Calculated properties

DFT-r2SCAN predicts that Ti3Nb3C4 (space group P-3m1) has a cell parameter a of 3.103 Å, a lattice parameter c of 15.39 Å, a density ρ of 6.087 g cm⁻³, a mean nearest-neighbour (NN) spacing of 2.136 Å, a distance from titanium to the closest atom in its first coordination shell of 2.078 Å and a first-shell Ti bond distance (max.) of 2.211 Å.

DFT-PBEsol predicts that ordered Sn₁.₅Ge₁.₅N₄ (space group Pm) ((001) in-plane biaxial strain of -1%) has a cell parameter a of 8.186 Å, a b-axis lattice constant of 3.210 Å, a lattice parameter c of 8.478 Å, a density ρ of 5.800 g cm⁻³, a mean nearest-neighbour (NN) spacing of 1.892 Å and a distance from germanium to the closest atom in its first coordination shell of 1.825 Å.